DFT results

Lu3Ru2Ge3 (Cmcm) by r²SCAN → plasma frequency 2.30 eV, rms band velocity at the Fermi level 3.40 ×10⁵ m/s, λ × ρ0 33.3 ×10⁻¹⁶ Ω m², smallest principal plasma frequency 1.71 eV, highest plasma frequency ωp in any direction 2.98 eV, ρ × λ (best axis) 21.0 ×10⁻¹⁶ Ω m²